Computed values

Crystal & Space group & Functional & Result \\
\hline
ScInN2 & P3m1 & DFT (PBEsol) & G$_{Hill}$ 47.10 GPa; VRH Young's modulus 127.0 GPa; c$_{11}$ 225.8 GPa; c$_{12}$ 125.2 GPa; c$_{13}$ 107.6 GPa \\
CoCuSi2 & Pmn21 & MACE-MPA-0 (machine-learned potential) & G$_{Hill}$ 56.98 GPa; VRH Young's modulus 150.7 GPa \\